formula & space group & theory & enthalpy of mixing ΔH_mix from the P3m1 end members InAlN₂ and ScAlN₂ [meV/atom] \\
\hline
ScIn₂Al₃N₆ & P31m, no. 157 & PBEsol & 0.170 \\